Computed values

## subsurface interstitial B under the stepped Ir(211) surface, 1.4 B atoms/nm², most stable site 2.15 to 4.3 Å deep
r²SCAN+rVV10 on rescaled rev-vdW-DF2 geometries results
remark: the same calculation in rev-vdW-DF2 missed its lab check on pure metals
absorption energy of B relative to BH3(g) − 3/2 H2(g) (negative = exothermic): -0.19 eV
energy relative to the adsorbed state B*: 2.09 eV

## interstitial O in the subsurface region of the Mo/Si-terminated tetragonal MoSi2(110) surface, 1.9 O atoms/nm², lowest-energy site within 2.15 Å below the surface
RPBE on rescaled rev-vdW-DF2 geometries results
remark: the same calculation in rev-vdW-DF2 missed its lab check on pure metals; a host atom moved far off its site
E_abs (O reference: H2O(g) − H2(g), exothermic if < 0): 1.80 eV
energy relative to the adsorbed state O*: 2.45 eV

## C absorbed interstitially below the stepped Rh(211) surface, 1.4 carbon atoms per nm², in the most stable of the sites lying 2.15 to 4.3 Å under the surface
rev-vdW-DF2 results
remark: this method missed its lab check on pure metals
C incorporation energy referenced to gaseous CH4 minus 2 H2 (negative means exothermic): 2.03 eV
energy relative to the adsorbed state C*: 1.13 eV

## subsurface interstitial N under the Cu(110) surface, 1.8 N atoms/nm², most stable site 2.15 to 4.3 Å deep
rev-vdW-DF2 results
remark: this method missed its lab check on pure metals
absorption energy of N relative to NH3(g) − 3/2 H2(g) (negative = exothermic): 2.77 eV
energy relative to the adsorbed state N*: 1.00 eV

## boron interstitial in the subsurface region of Mo(100), 1.3 B atoms/nm², lowest-energy site within 2.15 Å below the surface
RPBE on rescaled rev-vdW-DF2 geometries results
remark: the same calculation in rev-vdW-DF2 missed its lab check on pure metals; a host atom moved far off its site; metastable, as a structure with a displaced host atom lies lower
absorption energy of B relative to BH3(g) − 3/2 H2(g) (negative = exothermic): -0.48 eV
energy relative to the adsorbed state B*: 1.60 eV

## O occupying a subsurface interstitial site under ferromagnetic Ni(100), 1.8 oxygen atoms per nm², in the most stable of the sites lying 2.15 to 4.3 Å under the surface
r²SCAN+rVV10 on rescaled rev-vdW-DF2 geometries results
remark: the same calculation in rev-vdW-DF2 missed its lab check on pure metals
E_abs (O reference: H2O(g) − H2(g), exothermic if < 0): 2.67 eV
energy relative to the adsorbed state O*: 3.30 eV

## phosphorus interstitial in the subsurface region of Pd(111), 1.7 P atoms/nm², lowest-energy site within 2.15 Å below the surface
RPBE on rescaled rev-vdW-DF2 geometries results
remark: the same calculation in rev-vdW-DF2 missed its lab check on pure metals
absorption energy of P relative to PH3(g) − 3/2 H2(g) (negative = exothermic): -1.91 eV
energy relative to the adsorbed state P*: -0.38 eV

## F occupying a subsurface interstitial site under ferromagnetic Co(0001), 2.1 F atoms/nm², lowest-energy site within 2.15 Å below the surface
rev-vdW-DF2 results
remark: this method missed its lab check on pure metals
absorption energy E_abs of F referenced to HF(g) − 1/2 H2(g) (negative when exothermic): 3.68 eV
energy relative to the adsorbed state F*: 4.30 eV

## nitrogen interstitial in the subsurface region of W(100), 1.2 nitrogen atoms per nm², in the most stable of the sites lying 2.15 to 4.3 Å under the surface
RPBE on rescaled rev-vdW-DF2 geometries results
remark: the same calculation in rev-vdW-DF2 missed its lab check on pure metals
absorption energy of N relative to NH3(g) − 3/2 H2(g) (negative = exothermic): 2.27 eV
energy relative to the adsorbed state N*: 3.09 eV